Simulation summary

[Sn(C6H4O2)(OH)4]²⁻ in aqueous solution, octahedral, singlet, ligand bound by 2 phenolic O; ligand, in any protonation state: catecholate / ωB97M-V/SMD//B3LYP-D4 with no outer waters / intrinsic atomic orbital charge on Sn: 1.90 e / intrinsic atomic orbital charge on the catecholate ligand: -1.38 e / mean intrinsic atomic orbital charge per hydroxide ligand: -0.63 e / intrinsic atomic orbital charge on the most positive H: 0.378 e